DFT results

L12 TiPd3, tantalum substituting for titanium (Ta_Ti), 1 in 8 by r2SCAN => unit cell dimension a 3.899 Å, average distance from the impurity site to the 12 nearest atoms 2.756 Å, volume change per atom 0.474 %
BaLa2Se3 (10-10) (No. 164), 11.3 Å film by HSE06 (remark: doubtful: it includes the strain energy of another functional's geometry) => specific surface energy 1.05 J m-2
WPt2Ge3 (Pmc21) by PBEsol => formation enthalpy -0.32 eV/atom
chalcopyrite copper indium ditelluride, zinc substituting for copper (Zn_Cu), 1 in 8 by PBEsol => ΔE_sub 0.15 eV
Zr3Co2Ga4 (P-6), neutral Ga-on-Co antisite (next to 3 Ga and 6 Zr), 27-atom cell by r2SCAN => DOS within ~0.4 eV of EF 0.386 states/eV per atom
In6Ga2TeSe7, Cd substituting for In (site 3 of 6) in a sheet, 1 in 12 by PBEsol => electron affinity 5.52 eV
Au6Cu2Ga (No. 12), neutral copper vacancy (V_Cu), 36-atom cell by HISS => DOS within ~0.4 eV of EF 0.220 states/eV per atom
Ca2BN2F (001) (No. 62), 14.9 Å film by PBEsol => computed direct gap Eg,dir 2.458 eV
Na3Ba3PBi2 (P31m), neutral P interstitial, 27-atom cell by SOGGA11 (remark: doubtful) => total spin moment ms of the cell 0.003 μ_B, max. atomic spin moment ms 0.000 μ_B
Ta3Nb4Rh (110) (No. 123), 11.5 Å film by HISS => DOS within ~0.2 eV of EF 0.864 states/eV per atom
rutile-type iridium(IV) oxide (101), 5.2 Å film by MACE-MPA-0 (machine-learned potential) => specific surface energy 1.51 J m-2
KNCO (11-20) (No. 160), 8.3 Å film by r2SCAN => electron affinity 0.97 eV